Calculated properties

1. triclinic Ca3La8N9H2 (1-13) surface [P-1, No. 2]: r2SCAN+rVV10 electron work function 2.09 eV
2. Heusler LaAu2In [Fm-3m], (111) surface: PBE electron work function 4.06 eV
3. Ce3InN [Pm-3m], (110) surface: PBE electron work function 2.29 eV
4. ψ-Au3In2 (10-11) surface: r2SCAN+rVV10 electron work function 4.43 eV
5. orthorhombic YRhGe (101) surface [Pnma, No. 62]: r2SCAN electron work function 2.96 eV
6. ThPt [Pm-3m], (211) surface: PBE electron work function 3.01 eV
7. tetragonal SrAl2Si2 (001) surface [I4/mmm, No. 139]: r2SCAN electron work function 1.88 eV
8. Pt2Mo-type MoNi2 (101) surface [Immm, No. 71], nonmagnetic calculation: r2SCAN electron work function 4.95 eV
9. monoclinic WON (011) surface [P2_1/c, No. 14]: r2SCAN electron work function 4.75 eV
10. tetragonal LaCe (001) surface [P4/nmm, No. 129]: PBE electron work function 2.88 eV
11. hexagonal BaPt2 (11-20) surface [P6/mmm, No. 191]: r2SCAN+rVV10 electron work function 3.52 eV
12. tetragonal LaNi2Be2 (103) surface [I4/mmm, No. 139], nonmagnetic calculation: r2SCAN electron work function 3.47 eV
13. cubic ScZrOs2 (110) surface [Fm-3m, No. 225]: r2SCAN electron work function 4.28 eV
14. dhcp lanthanum (10-10) surface: PBE electron work function 3.05 eV; vs observed: La (α, hexagonal, P63/mmc): work function 3.5 eV
15. cubic ScRu2Sb (111) surface [Fm-3m, No. 225]: r2SCAN+rVV10 electron work function 3.11 eV
16. monoclinic BaPr3Ni4 (001) surface [P2_1/m, No. 11], nonmagnetic calculation: r2SCAN electron work function 2.11 eV